DFT-PBEsol gives YAl2N3 [Immm] a mass per unit volume of 4.858 g/cm3, a mean nearest-neighbour (NN) spacing of 2.067 Å, a unit-cell edge length a of 3.025 Å, a length of lattice vector b of 4.570 Å, a lattice parameter c of 9.145 Å and a ⟨d_NN⟩ (Y site, 6-fold coordination) of 2.296 Å.